B3LYP-D4/C-PCM gives H2F3⁻-mediated Si–Ge bond scission in the SiGe model cluster SiH2(GeH3)-GeH3 in water (3 additional explicit H₂O, etchant at 1 mol L⁻¹, associative reaction path) (remark: this method missed its lab check; ωB97M-V's barriers for Ge and SiGe are far above those from measured etch rates) a Gibbs energy rise at 25 °C (between the two points that set ωB97M-V's barrier) of 105.1 kJ/mol. rev-vdW-DF2 on r2SCAN+rVV10 geometries gives one Ne atom in phosphosilicate glass with one P to eight Si (modelled as Si32P4O74) (remark: not checked against measurements; the glass is a bond-switching model; in some cells the top is approximate, as no saddle converged) a barrier to permeation (highest point of the easiest path through the glass, relative to the free gas, median over 5 cells) of 0.45 eV and a barrier to diffusion (highest point of the easiest path through the glass, relative to the lowest site, median over 5 cells) of 0.55 eV. r2SCAN-D4//ωB97X-D3(BJ) gives the gas-phase dissociative electron attachment e⁻ + Si(allyl)H3 → Si(allyl)H2 + H⁻ (remark: not checked against measurements) a thermochemical threshold energy at 0 K of 3.03 eV. r2SCAN+rVV10 predicts that the etch step (*Ge)2(*SiH)GeH + HCl(g) → (*Ge)2(*SiH)GeCl + H2(g) (HCl replacing H) on Si0.5Ge0.5(100)-(2×1), with one H on each dimer atom (surface unit cell of 1.22 nm²) (remark: one random arrangement of the alloy) has a zero-point correction to the activation barrier (from the adsorbed state) of -0.03 eV, a zero-point correction to the transition-state energy (relative to the separated reactants) of 0.00 eV, a zero-point correction to the adsorption energy before reaction of 0.03 eV and a zero-point correction to the reaction energy (from the separated reactants to the separated products) of -0.08 eV. r2SCAN+rVV10 gives zinc- and zirconium-codoped wurtzite AlN, with 12.5% and 12.5% of cation sites occupied, respectively (zero pressure, single Al36Zn6Zr6N48 SQS realization, uniform (no nucleation or domain walls) switching through the layered hexagonal structure) a mean travel of the anions relative to the cations of 1.125 Å and an effective charge of an anion over its travel of -2.98 e. rev-vdW-DF2 gives CH2C(O)CHN(CH2)CH2O adsorbed on Cu(111) a net Bader charge on the adsorbate of -1.12 e, a work function change on adsorption (one adsorbate per 0.9 nm²) of -0.88 eV and a highest harmonic wavenumber of the adsorbate of 3096 cm-1. rev-vdW-DF2 with HSE06 band edges predicts that an aluminum interstitial (Al_i) in beta-molybdenum disilicide (P6222) (each chemical potential set to the energy per atom of the pure element) (remark: an unsure finite-size correction; a lower state may be missing; the guest may have taken a host atom's site; not checked against measurements) has a formation energy with Fermi level in mid gap of 6.88 eV and a most stable charge with Fermi level in mid gap of 1 e. r2SCAN predicts that CoSi2 (cobalt disilicide) (Fm-3m) (C1 (fluorite) structure, pulled along [100] with a hydrostatic tensile preload held at 2 GPa, other stresses relaxed, stress and strain net of the preload) (remark: run without spin, though a magnetic state lies lower at the highest stress) has a lowest phonon frequency (over a small supercell's wavevectors without the translations, negative if imaginary, at 12.5% tensile strain) of 1.43 THz. transition-state theory on rev-vdW-DF2//r2SCAN+rVV10 predicts that the reaction MoCl5 → MoCl4* + Cl* at a full inhibitor layer of trimethylamine (bound by NMe3 → C3H8N* + ½ H2; 3.4 per nm²), less one molecule per cell, on bare W(110) (1.48 nm² cell, gas at 10 Pa) (remark: not checked against measurements; an unconfirmed saddle; other bonds change too; with estimated vibrations) has a log10 of the net rate per site in s⁻¹, ignoring competing reactions (250 °C) of 4.1, a log10 of the net rate per site in s⁻¹, ignoring competing reactions (400 °C) of 4.1 and a log10 of the net rate per site in s⁻¹, ignoring competing reactions (550 °C) of 4.0. HSE06 gives the boron-chromium pair (B_Si–Cr_i) in c-silicon (charge 0, spin 5/2, about C3v symmetry, nucleus: B with 4 Si at 2.07 to 2.17 Å and 1 Cr at 2.25 Å, part of the defect, 2.25 Å from the atom with the most spin) (remark: in a test radical the isotropic part was over 25% off the all-electron value) a principal ¹¹B hyperfine value (smallest in size) of -4.48 MHz, a principal ¹¹B hyperfine value (middle in size) of -7.27 MHz, a principal ¹¹B hyperfine value (largest in size) of -7.27 MHz and a core-polarization part of the isotropic ¹¹B hyperfine coupling of -0.68 MHz. r2SCAN+rVV10 predicts that monoclinic P21/c HfO2 doped with 37.5% Sn on the cation sites (cell and ions relaxed to zero stress, single Hf20Sn12O64 SQS cell) (remark: not checked against measurements; the monoclinic phase is strongly distorted) has a mean optical permittivity of 4.43. r2SCAN predicts that Si3N4 (silicon nitride) (P63/m) (isostructural with β-Si3N4, [2-1-10] tensile strain under uniaxial stress conditions) has a distance between the Si-N neighbours that the load stretches most (at 12.5% tensile strain) of 1.843 Å, a distance between the Si-N neighbours that the load stretches most (at 15% tensile strain) of 1.880 Å, a distance between the Si-N neighbours that the load stretches most (at 17.5% tensile strain) of 1.921 Å, a distance between the Si-N neighbours that the load stretches most (at 20% tensile strain) of 1.980 Å, a distance between the Si-N neighbours that the load stretches most (at 21.6% tensile strain) of 2.050 Å and a distance between the Si-N neighbours that the load stretches most (at 22.5% tensile strain) of 2.118 Å. rev-vdW-DF2//r2SCAN+rVV10 predicts that the reaction O-H* + Ru(tmm)(CO)3 → O-Ru(CO)3(tmm·H)* (Ru(tmm)(CO)3 = tricarbonyl(trimethylenemethane)ruthenium) on disordered RuO2 layer on Ru(0001), with 3.8 OH per nm² (a model of ruthenium's native oxide) (1.57 nm² cell) (remark: r2SCAN+rVV10 missed its lab check on barriers; a lower path may exist; its electronic state is in doubt; one patch of a glass that a learned potential made) has a transition-state energy (relative to the separated reactants) of 0.11 eV. RPBE//r2SCAN+rVV10 predicts that the reaction HF(g) → HF(surface, split or whole) on 4H-SiC(0001), with one H on each top Si atom, after adsorbing 3.1 HF per nm² (0.98 nm² cell) (remark: r2SCAN+rVV10 missed its lab check on metals; a rebuilt layer, which a real surface needn't reach; on the hexagonally stacked one of this polytype's two terraces) has a mean reaction energy (from zero up to this coverage) of -0.68 eV and a mean reaction energy (from 2.0 per nm² up to this coverage) of -0.88 eV. binary-encounter-Bethe (BEB) theory on Hartree-Fock orbitals with an ωB97M-V threshold predicts that gaseous PtI4 (name: platinum tetraiodide) (remark: not checked against measurements; its ionization threshold is unsure; Hartree-Fock's electronic state may differ from DFT's) has a total electron-impact ionization cross section at 70 eV of 24.6 Å², a total electron-impact ionization cross section at 100 eV of 22.8 Å², a total electron-impact ionization cross section at 200 eV of 17.0 Å², a total electron-impact ionization cross section at 500 eV of 9.52 Å² and a total electron-impact ionization cross section at 1000 eV of 5.67 Å². harmonic transition-state theory on optB88-vdW//rev-vdW-DF2 predicts that the reaction Cu(C2H5)* → Cu* + C2H5* on Al-terminated θ-CuAl2(001) (remark: the same calculation in rev-vdW-DF2 missed its lab check on barriers; the surface itself rearranges) has a log10 of the backward rate constant in s⁻¹ (300 °C, per site at unit coverages) of 8.1. G0W0 from r2SCAN + r2SCAN relaxation energies gives arsenic on the oxygen site (AsO) in monoclinic zirconium dioxide (at the 4e position, surrounded by 3 zirconium and 1 oxygen atoms averaging 2.21 Å away) (remark: the host's gap may be too narrow; not converged with the cell's size; not checked against measurements) a transition level above valence band (+3/+1) of 2.75 eV and a transition level above valence band (+1/-1) of 3.53 eV. harmonic transition-state theory on optB88-vdW//rev-vdW-DF2 predicts that dissociation of adsorbed CH3CHCH3 into CH3CHCH2* and H* on Al-terminated Al3Ti(110) (remark: the same calculation in rev-vdW-DF2 missed its lab check on barriers) has a log10 of the forward rate constant in s⁻¹ (200 °C) of 0.4, a log10 of the forward rate constant in s⁻¹ (300 °C) of 2.6, a log10 of the forward rate constant in s⁻¹ (400 °C) of 4.2 and a log10 of the backward rate constant in s⁻¹ (300 °C, per site at unit coverages) of 7.0. rev-vdW-DF2 gives CH3Br surface species on an WSi2(112) slab (tetragonal, Si-terminated) a zero-point energy change on adsorption of 0.02 eV, a net Bader charge on the adsorbate of 0.06 e, a work function change on adsorption (one adsorbate per 1.24 nm²) of -0.51 eV and a highest harmonic wavenumber of the adsorbate of 3103 cm-1. optB88-vdW//r2SCAN+rVV10 predicts that the reaction C2H5O* + H* → EtOH at a full inhibitor layer of ethanol (bound by EtOH + OH* → C2H5O* + H2O; 3.4 per nm²) on non-crystalline SiO2 with 4.1 surface OH groups per square nanometer (1.45 nm² surface unit cell) (remark: r2SCAN+rVV10 missed its lab check on layers' densities and losses; a lower path may exist; one patch of a glass that a learned potential made; the products lie above the transition state; the slab has a lower form) has an activation barrier of 1.58 eV. ωB97M-V/SMD//B3LYP-D4 predicts that the aqueous In(OH)2(H2O)-SbH2 + HCl reaction (In–Sb cleavage, InSb cluster model) (microsolvated by 3 additional H2O, c(preassociated etchant) = 1 mol/L, entering ligand first adds to the metal center) (remark: this method missed its lab check; the vibrations don't confirm a saddle; includes the metal's uptake of water; the metal may hold too few waters) has a Gibbs energy of the third transition state relative to the separated reactants (In-Sb breaks, 25 °C) of 8.3 kJ/mol. r2SCAN+rVV10 predicts that N adatom on a freestanding InSe monolayer (remark: the same atoms are lower as another defect; not checked against measurements) has a binding energy of the free neutral atom to the sheet (positive if bound) of 1.12 eV. r2SCAN gives a vacant indium site (VIn) in bixbyite indium(III) oxide (In site type: 6 × O at mean 2.19 Å, spin polarization 0 μB at q = -1 and 1 μB at q = -2, metastable minimum used for q = -1) (remark: one charge is never the lowest (negative U); a lower electronic state was found; less sure for a partly filled level; such values missed their lab check) a relaxation energy (charge -1, from the geometry of charge -2) of 0.34 eV, a Huang Rhys factor (charge -1, from the geometry of charge -2) of 7.8, an effective phonon energy (charge -1, along the -1/-2 configuration coordinate) of 25 meV, a relaxation energy (charge -2, from the geometry of charge -1) of 0.31 eV, a Huang Rhys factor (charge -2, from the geometry of charge -1) of 6.6 and an effective phonon energy (charge -2, along the -1/-2 configuration coordinate) of 27 meV. HSE06 gives free-standing monolayer PdSe2 (pentagonal) a calculated band gap of 2.21 eV.